Computed values

Calculations on SnPb$_{3}$ in P3m1 with WC yield a DOS near E$_{F}$ (about ±0.4 eV) of 0.311 states/eV per atom.